We ran r2SCAN shifted to the HSE06 gap on YAg$_{2}$IO$_{6}$ in #148 and found that its direct absorption onset at α = 1 μm⁻¹ is 3.69 eV, its computed energy difference ΔE (absorption onset minus band gap) is 0.74 eV, its direct absorption onset at α = 10 μm⁻¹ is 4.50 eV, its α$_{direct}$ at λ = 589 nm is 0.00 per μm and its photovoltaic efficiency limit of a 0.5 μm film from direct optical transitions is 0.6 %.
We ran r2SCAN+U on NaCrV$_{2}$O$_{7}$ in #5 and found that its density-of-states mass of conduction electrons is 7.9 m0, its conduction band effective density of states N$_{c}$ at room temperature is 5.6e+20 cm⁻³, its energy separation to the next conduction band of the same spin is 0.06 eV, its m$_{h}$ is 6.2 m0, its density-of-states mass m$_{d}$* for holes is 6.0 m0 and its VB effective density of states at room temperature is 3.7e+20 cm⁻³.
When Ag$_{3}$As$_{2}$Se$_{4}$ in #15 is calculated with DFT (r2SCAN), the electron occupation of the 4d subshell per silver atom is 9.8, the occupied Ag 4d band centre relative to E$_{F}$ is -4.00 eV, the electron occupation of the 4s subshell per arsenic atom is 1.8, the occupied As 4s band centre relative to E$_{F}$ is -10.96 eV, the electron occupation of the 4p subshell per arsenic atom is 3.0 and the electron occupation of the 4p subshell per selenium atom is 4.5.
When Bi6UO12 in R-3 is calculated with r2SCAN with spin–orbit coupling, the valence-band spin splitting is 0.00 meV, the valence-band spin-splitting coefficient α is 0.00 eV Å, the spin-splitting energy ΔE (CB) is 0.00 meV and the spin-splitting parameter α of the conduction band is 0.00 eV Å.
When C6H10Cl2N2 in C2/c is calculated with r2SCAN+rVV10, the Bader partial charge averaged over C sites is 0.09 e, the Bader partial charge averaged over H sites is 0.33 e, the Bader partial charge averaged over N sites is -1.21 e and the Bader partial charge averaged over Cl sites is -0.74 e.
We ran r2SCAN+rVV10 on C7H12N6 in P-1 and found that its density-of-states mass of conduction electrons is 8.5 m0, its conduction band effective density of states N$_{c}$ at room temperature is 6.2e+20 cm⁻³, its gap to the next-higher conduction band is 0.16 eV, its m$_{h}$ is 5.0 m0, its density-of-states mass m$_{d}$* for holes is 5.5 m0 and its VB effective density of states at room temperature is 3.2e+20 cm⁻³.
We ran r2SCAN+rVV10 on Na3Sc2SbTe6 in C2/m and found that its formation energy from the elements is -1.1 eV/atom.
We ran DFT (r2SCAN) on MgZnGa in Amm2 and found that its wavelength of the dip in reflectivity is 610 nm and its reflectivity at the dip wavelength is 64 %.
We ran DFT (r2SCAN) on Sc$_{4}$AgIn$_{3}$ in #123 and found that its elastic modulus c$_{11}$ is 100 GPa, its elastic modulus c$_{12}$ is 56.5 GPa, its elastic modulus c$_{13}$ is 65.8 GPa, its elastic modulus c$_{33}$ is 97.5 GPa, its elastic modulus c$_{44}$ is 60.1 GPa and its elastic modulus c$_{66}$ is 51.7 GPa.
When CuC$_{5}$NH$_{3}$I$_{4}$ in #2 is calculated with r2SCAN+rVV10 shifted to the HSE06 gap, the long-wavelength refractive index is 2.23, the optical permittivity ε$_{opt}$ is 4.98, the real refractive index (589 nm) is 2.70, the optical anisotropy Δn in the long-wavelength limit is 0.671, the birefringence at a wavelength of 589 nm is 1.409 and the direct absorption onset at α = 1 μm⁻¹ is 2.08 eV.
When Ca$_{2}$In in #194 is calculated with DFT (r2SCAN), the electron occupation of the 5s subshell per indium atom is 1.6, the occupied In 5s band centre relative to E$_{F}$ is -5.14 eV, the electron occupation of the 5p subshell per indium atom is 3.5 and the occupied In 5p band centre relative to E$_{F}$ is -1.03 eV.
When Cs$_{5}$Au$_{4}$Cl in #71 is calculated with DFT (r2SCAN), the shortest Cs–Cl bond length is 3.51 angstrom and the shortest Cs–Au bond length is 3.61 angstrom.